Simulation summary

rev-vdW-DF2 gives near-surface diffusion of O away from the bulk in Co/Si-terminated CoSi(100) (O areal density 1.3 nm⁻², from the energetically preferred site 2.15–4.3 Å below the surface to that in the top 2.15 Å) (remark: not checked against measurements; a lower route may have been missed) an overall barrier height excluding zero-point energy of 0.80 eV, a zero-point energy correction to the barrier of -0.04 eV and a pre-exponential factor at 300 °C of 1.1e+13 s⁻¹. r2SCAN+rVV10 gives the reaction Cl* + H* → HCl(g) (recombinative desorption) at the two atoms of one dimer (Si-Cl and Si-H) on otherwise clean Si<sub>0.25</sub>Ge<sub>0.75</sub>(001)-(2×1) strained to the Si lattice constant (−3.0%) (2.36 nm² surface cell) (remark: not checked against measurements; one random arrangement of the alloy) an energy change of reaction, final state = separated products of 2.85 eV, a surface reaction energy excluding product desorption of 2.42 eV and an energy needed to release the adsorbed product into the gas phase of 0.43 eV. TASK predicts that interstitial H near the interface of amorphous Al2O3 on amorphous InGaZn4O7 (1.7 Å into the amorphous InGaZn4O7 from interface 2, bonded to 1 O at charge +1, bonded to 2 Zn at charge -1) (remark: one site in one model; one charge is only metastable; the glass itself may hold the carrier; its depth differs with its charge; the same calculation in HSE06 missed its lab check) has a (+1/-1) charge transition level above the VBM of amorphous InGaZn<sub>4</sub>O<sub>7</sub> of 2.47 eV. r2SCAN+rVV10 predicts that the reaction Cu* + HCOOH(g) → Cu vacancy holding 1 H + Cu(HCOO)(g) at a top Cu atom (originally bonded to 1 O) on (111)-oriented Cu<sub>2</sub>O with a clean surface (1.24 nm² surface cell) (remark: this method missed its lab check on which materials etch; its electronic state is in doubt) has an overall reaction energy, normalised to the number of atoms removed of 2.36 eV. HSE06 ΔSCF on r2SCAN+rVV10 geometries predicts that a Cl atom (in Cl3Hf; bonded to Hf, and to Ga of the surface; one of 2 alike) of the adsorbed product of the step HfCl4 → HfCl3* + Cl* on clean (10-10)-oriented GaN surface (adsorbed at a surface density of 1.01 × 10¹⁴ per cm²) (remark: its lab check passed, but had no case like this; the product may have lower forms) has a binding energy E<sub>b</sub> of the chlorine 2p3/2 level with respect to the vacuum level of the surface without adsorbates (calibrated to one measured line) of 204.28 eV. r²SCAN predicts that Mg<sub>Hf</sub>-F<sub>O</sub> in m-HfO<sub>2</sub> (O site (3 × Hf, 2.04–2.14 Å), q = -1) has a mean QTAIM charge q(O) of 2 atoms 2.2 Å from the centre of the defect of -1.31 e, an O Bader charge (one atom, 2.3 Å from the defect center) of -1.35 e, an O Bader charge (one atom, 2.6 Å from the defect center) of -1.38 e, an O Bader charge (one atom, 2.7 Å from the defect center) of -1.37 e, a Hf Bader charge (one atom, 2.8 Å from the defect center) of 2.65 e and a Hf Bader charge (one atom, 3.1 Å from the defect center) of 2.65 e. B3LYP-D4/C-PCM predicts that the first intermediate in the aqueous cleavage of the Si-Si bond of Si(OH)2-Si on an edge of a ten-atom cage cut from silicon and capped with H, as on a (100) face (a cluster model of silicon) by OH⁻ (3 further explicit waters, etchant at 1 mol/L, associative path; at this point: adduct) has a length of the Si–Si bond to the leaving group of 2.385 Å. r2SCAN+rVV10 gives the reaction RuO4 → RuO3* + O* (opening one of the surface's Si-O bonds) on dried amorphous SiO2, with strained, exposed Si and 1.4 free OH per nm² (1.45 nm² cell) (remark: this method missed its lab check on barriers; a higher saddle may lie on the way; an unconfirmed saddle; one patch of a glass that a learned potential made; the slab has a lower form) an activation energy from the adsorbed state of 0.63 eV and an E<sub>TS</sub> relative to the separated reactants of -0.25 eV. GGA-PBEsol predicts that the open step edge parallel to [1-100] between (0001) terraces of Ti (P6<sub>3</sub>/mmc) (average of the two alternating single-layer steps on the unreconstructed stepped (11-24) surface with 2.9 Å wide terraces) has a decrease in step formation energy per step period upon structural relaxation of 27 meV, a broken-bond count per step-edge repeat length (terrace contribution subtracted, neighbour cut-off 3.41 Å) of 4, a step-edge repeat length of 5.02 Å and a step height h of 2.30 Å. PBEsol on r2SCAN+rVV10 geometries gives a free-standing (0001) film of 6 cation layers cut from α (corundum, R-3c) Ga2O3 (indexed on a 5.0 × 5.0 × 13.4 Å cell, with 1 HF taken up on each face per 22 Å² cell) (remark: not checked against measurements; sensitive to the arrangement of H) an absolute value of the vacuum-level discontinuity across the film of 0.00 eV. r2SCAN+rVV10 gives the reaction SiH2CH3* → SiH* + CH4(g) (elimination from an adsorbed fragment; the group's CH3 leaves with one of its own H atoms) at two bonded surface atoms (Si-SiH2CH3 and Si-H) on otherwise H-covered Si(110) (1.25 nm² cell) a d(C–H) at the TS (bond formed) of 1.51 Å, a R(Si-C) in the transition-state geometry, bond broken of 2.28 Å, a R(Si-H) in the transition-state geometry, bond broken of 1.52 Å and a lower bound on ν‡ (imaginary mode, absolute value) of 1175 cm-1. HSE06 at r2SCAN's lattice gives C on Al's site next to F on O's site in α-Al2O3 (R-3c) (charge 0, C1 symmetry, local vibrational mode: the highest of 2) (remark: its lab check passed, but had no case like this) a harmonic wavenumber of 1011 cm-1. transition-state theory on r2SCAN+rVV10 gives the reaction Ru(C6H6)(chd) → Ru(C6H6)* + chd (Ru(C6H6)(chd) = (benzene)(1,3-cyclohexadiene)ruthenium) at a full inhibitor layer of acetylacetone (enol) (bound by Hacac + NH2* → C5H7O2* + NH3; 3.4 per nm²), less one molecule per cell, on amorphous Si3N4 with 4.3 NH2 and 4.3 NH per nm² (1.16 nm² cell, gas at 10 Pa) (remark: not checked against measurements; from a constrained structure, not a true saddle; its edge-sharing tetrahedra may be unusually reactive; one patch of a glass that a learned potential made; the slab has a lower form; the true top may be higher; with estimated vibrations) a log10(ν / s⁻¹) of the reaction out of the adsorbed state at 250 °C of 13.3 and a log10[k(250 °C)/s⁻¹] for the adsorbed precursor state reacting of -21.0. PBEsol on rescaled r2SCAN geometries (VASP) predicts that Li interstitial at the (111) ISF in GaP (F-43m) (+1 charge state, referenced to its preferred bulk site on the energetically favored side of the polar fault) (remark: not checked against measurements; uncertain by about 0.005 eV from the potential step across the fault) has a site energy at 1.6 Å from the fault center toward the cation face, next to 3 P and 3 Ga of -0.027 eV and a defect site energy at a distance of 4.3 Å from the central plane of the fault in the anion-face direction (coordination: 4 P) of -0.011 eV. r2SCAN-D4//ωB97X-D3(BJ) predicts that the gas-phase dissociative ionization e⁻ + W(O)Me2 → W(O)Me⁺ + CH3 + 2 e⁻ (remark: not checked against measurements; a ground state's spin is unsure) has a minimum energy thermochemically required for the reaction at 0 K of 10.62 eV. r2SCAN ΔSCF on r2SCAN+rVV10 geometries predicts that a C atom (in C14H17Ru; bonded to 2 H and C, and to Ir of the surface) of the adsorbed product of the step Ru(EtCp)2 → C14H17Ru* + H* (Ru(EtCp)2 dissociates at a C-H bond of an ethyl's CH3) on Ir(111)-(2×2)-O (θ = 1/4, fcc sites) (adsorbed at a surface density of 0.98 × 10¹⁴ per cm²) (remark: not checked against measurements; the product may have lower forms) has a core-level C 1s binding-energy shift (relative to C bonded to 2 H and 2 C in gaseous Ru(EtCp)2, after adding the adsorbate-free surface's work function) of -1.99 eV, an initial-state part of the C 1s shift (relative to C bonded to 2 H and 2 C in gaseous Ru(EtCp)2, after adding the adsorbate-free surface's work function) of 1.03 eV and a final-state (screening) part of the C 1s shift (relative to C bonded to 2 H and 2 C in gaseous Ru(EtCp)2, after adding the adsorbate-free surface's work function) of -3.02 eV.